Computed values

a-HfO2 (6.7 OH/nm²), surface O atom (bonded to H and 2 Hf; 1.3 Å below the surface's top heavy atom; one of 5 alike) by r²SCAN on r²SCAN+rVV10 geometries (remark: one small patch, and a learned potential made the glass) => Bader charge of O (ground state) -1.31 e, Bader charge of O (with the core hole, counting its charge) -0.96 e, range of the initial-state O 1s shifts over the like atoms (highest less lowest) 0.46 eV
α-quartz SiO2 (space group P3221), S on O's site next to Sn on Si's site, charge 0, atom: O with 1 Si at 1.62 Å and 1 Sn at 1.92 Å, 1.9 Å from the defect by r2SCAN => Bader charge of O (ground state) -1.42 e, change in the Bader charge of O (from the perfect crystal) 0.20 e
ordered Hf0.5Zr0.5O2 (space group Pc), gallium–fluorine complex (Ga_Hf–F_O), polar orthorhombic phase, alternating Hf/Zr (001) layers, charge state 0, O site coordinated by 2 Hf (2.04–2.13 Å) and 1 Zr (2.17 Å) by r2SCAN => Bader charge of O (one atom 1.9 Å from the defect's centre) -1.33 e, Bader charge of O (one atom 2.0 Å from the defect's centre) -1.31 e, Bader charge of O (one atom 2.1 Å from the defect's centre) -1.32 e, Bader charge of O (one atom 2.6 Å from the defect's centre) -1.32 e, Bader charge of Zr (one atom 2.8 Å from the defect's centre) 2.68 e, Bader charge of Hf (one atom 2.9 Å from the defect's centre) 2.68 e
sinoite (Si2N2O), hydrogen–phosphorus complex (H_i–P_Si), charge 0, atom: O with 1 P at 1.61 Å and 1 Si at 1.65 Å, 1.6 Å from the defect by r2SCAN => Bader charge of O (ground state) -1.59 e, change in the Bader charge of O (from the perfect crystal) 0.05 e
InGaZnO4 (space group P2/m), Sn on Ga's site next to a vacancy of Zn, Ga and Zn ordered in rows, charge -1, atom: O with 2 Ga at 1.83 to 1.84 Å and 1 Zn at 2.12 Å, 2.1 Å from the defect by r2SCAN => Bader charge of O (ground state) -1.27 e, change in the Bader charge of O (from the perfect crystal) 0.03 e
α-Al2O3 (space group R-3c), native aluminum interstitial, charge +3, atom: O with 5 Al at 1.85 to 2.15 Å, 1.9 Å from the defect by r2SCAN => Bader charge of O (ground state) -1.69 e, change in the Bader charge of O (from the perfect crystal) -0.02 e
beta-Ga2O3, nitrogen–germanium complex (N_O–Ge_Ga), charge 0, on the Ga site with 4 O at 1.84 to 1.87 Å and the O site with 4 Ga at 1.87 to 2.07 Å, atom: O with 1 Ge at 1.80 Å and 2 Ga at 1.88 to 1.99 Å, 1.8 Å from the defect by r2SCAN => Bader charge of O (ground state) -1.30 e, change in the Bader charge of O (from the perfect crystal) 0.00 e
A-La2O3, silicon dopant on a lanthanum site, charge +1, atom: O with 5 La at 2.38 to 2.86 Å, 3.6 Å from the defect by r2SCAN => Bader charge of O (ground state) -1.40 e, change in the Bader charge of O (from the perfect crystal) 0.04 e
bare CoSi2(111), ending in a Si-Co-Si trilayer, O atom (bonded to C) of intact adsorbed CO, coverage 0.91 per nm² by r²SCAN on r²SCAN+rVV10 geometries => Bader charge of O (ground state) -1.12 e, Bader charge of O (with the core hole, counting its charge) -0.71 e, adsorbate's gain of Bader electrons with the core hole (which overstates the charge transfer) 0.91
a-Ta2O5 (4.7 OH/nm²), surface O atom (bonded to 2 Ta, and to Hf of the adsorbate; 1.9 Å below the adsorbate-free surface's top heavy atom) beside the adsorbed product of the step O-HfCl3* + H2O → O-HfCl2(OH)* + HCl (earlier: HfCl4 binds at O-H and loses Cl as HCl), surface coverage 0.79 nm⁻² by r²SCAN on r²SCAN+rVV10 geometries (remark: one small patch, and a learned potential made the glass; the surface is metastable, as it has a lower form; the product may have lower forms) => Bader charge of O (ground state) -1.26 e, Bader charge of O (with the core hole, counting its charge) -0.78 e
rutile GeO2, vacancy–fluorine complex (V_Ge–F_O), charge state -3 by r2SCAN => Bader charge of O (one atom 2.0 Å from the defect's centre) -1.25 e, Bader charge of Ge (one atom 2.2 Å from the defect's centre) 2.60 e, Bader charge of O (mean over 2 atoms 2.2 Å from the defect's centre) -1.20 e, Bader charge of O (one atom 2.4 Å from the defect's centre) -1.27 e, Bader charge of Ge (one atom 2.6 Å from the defect's centre) 2.60 e, Bader charge of O (mean over 4 atoms 2.9 Å from the defect's centre) -1.29 e
Ru(0001) (clean surface), O atom (in C8H10O2Ru; bonded to C, and to Ru of the surface; one of 2 alike) of the adsorbed product of the step Ru(dmbd)(CO)3 → Ru(dmbd)(CO)2* + CO* (dmbd = 2,3-dimethylbutadiene), surface coverage 0.99 nm⁻² by r²SCAN on r²SCAN+rVV10 geometries (remark: the product may have lower forms) => Bader charge of O (ground state) -1.13 e, Bader charge of O (with the core hole, counting its charge) -0.76 e, adsorbate's gain of Bader electrons with the core hole (which overstates the charge transfer) 0.86, range of the initial-state O 1s shifts over the like atoms (highest less lowest) 0.10 eV
rutile SnO2 (space group P42/mnm), Zr on Sn's site, charge 0 by r2SCAN => Bader charge of O (mean over 6 atoms 2.1 Å from the defect's centre) -1.31 e, Bader charge of Sn (mean over 2 atoms 3.2 Å from the defect's centre) 2.58 e, Bader charge of O (mean over 4 atoms 3.6 Å from the defect's centre) -1.29 e, Bader charge of Sn (mean over 3 atoms 3.7 Å from the defect's centre) 2.58 e, Bader charge of O (mean over 2 atoms 4.7 Å from the defect's centre) -1.29 e
O-covered Mo(110) (0.50 ML, threefold sites, 2×1), surface O atom (bonded to 3 Mo, and to Hf of the adsorbate; 0.2 Å above the adsorbate-free surface's top heavy atom; one of 2 alike) beside reacted HfCp(NMe2)3 (split into C9H17HfN2 (on Mo and O) and C2H6N (on Mo)), surface coverage 0.89 nm⁻² by r²SCAN on r²SCAN+rVV10 geometries (remark: other products may be lower) => Bader charge of O (ground state) -1.20 e, Bader charge of O (with the core hole, counting its charge) -0.80 e, range of the initial-state O 1s shifts over the like atoms (highest less lowest) 0.09 eV
rocksalt MgO, oxygen–magnesium divacancy (V_O–V_Mg), charge 0, atom: O with 5 Mg at 1.98 to 2.04 Å, 2.2 Å from the defect by r2SCAN => Bader charge of O (ground state) -1.64 e, change in the Bader charge of O (from the perfect crystal) 0.03 e
TiN(111) with a mixed O/OH termination (O:OH = 2:1) filling all sites of the next N layer, surface O atom (bonded to 3 Ti, and to Hf of the adsorbate; 0.1 Å above the adsorbate-free surface's top heavy atom) beside intact adsorbed HfF4, surface coverage 1.08 nm⁻² by r²SCAN on r²SCAN+rVV10 geometries (remark: an idealized termination) => Bader charge of O (ground state) -1.35 e, Bader charge of O (with the core hole, counting its charge) -0.85 e
hydroxyl-covered wurtzite-type ZnO(0001) bearing 5.6 bridge-bonded OH groups per square nanometer, O atom (bonded to Mo) of intact adsorbed MoO2Cl2, surface coverage 0.92 nm⁻² by r²SCAN on r²SCAN+rVV10 geometries (remark: the slab has an unscreened polarization field; partly dissociated, with a bond stretched by over 18%; a bond of the surface opens) => Bader charge of O (ground state) -0.78 e
monoclinic ZrO2 (space group P21/c), germanium dopant on a zirconium site, charge state 0 by r2SCAN => Bader charge of O (mean over 4 atoms 1.9 Å from the defect's centre) -1.31 e, Bader charge of O (one atom 2.0 Å from the defect's centre) -1.33 e, Bader charge of O (one atom 2.2 Å from the defect's centre) -1.33 e, Bader charge of O (one atom 2.9 Å from the defect's centre) -1.30 e, Bader charge of Zr (one atom 3.2 Å from the defect's centre) 2.66 e, Bader charge of Zr (one atom 3.3 Å from the defect's centre) 2.67 e
β-Si3N4(0001) with 6.0 NH2 and 6.0 NH per nm², O atom (in a molecule with no bond to the surface; bonded to C; accepting an H bond from N) of intact adsorbed HCOOH, coverage 0.67 per nm² by r²SCAN on r²SCAN+rVV10 geometries => Bader charge of O (ground state) -1.22 e, Bader charge of O (with the core hole, counting its charge) -0.68 e, adsorbate's gain of Bader electrons with the core hole (which overstates the charge transfer) 0.11
Cl-terminated Si(100)-(2×1) (one Cl per dimer atom), O atom (in C3H6O2; bonded to C, and to Si of the surface) of reacted EtCOOH (inserted into a surface Si-Si bond), surface coverage 0.85 nm⁻² by r²SCAN on r²SCAN+rVV10 geometries (remark: other products may be lower) => Bader charge of O (ground state) -1.39 e, Bader charge of O (with the core hole, counting its charge) -0.82 e, adsorbate's gain of Bader electrons with the core hole (which overstates the charge transfer) 0.32
bixbyite In2O3 (space group Ia-3), fluorine–tin complex (F_i–Sn_In), charge 0, on the In site with 6 O at 2.18 Å, atom: O with 1 Sn at 2.07 Å and 3 In at 2.16 to 2.28 Å, 2.1 Å from the defect by r2SCAN => Bader charge of O (ground state) -1.29 e, change in the Bader charge of O (from the perfect crystal) 0.00 e
bare InP(110), O atom (bonded to P and 2 In of the surface) of reacted O3 (split into 3 × O (on In and P)), coverage 0.68 per nm² by r²SCAN on r²SCAN+rVV10 geometries (remark: other products may be lower) => Bader charge of O (ground state) -1.48 e, Bader charge of O (with the core hole, counting its charge) -0.90 e, adsorbate's gain of Bader electrons with the core hole (which overstates the charge transfer) 0.39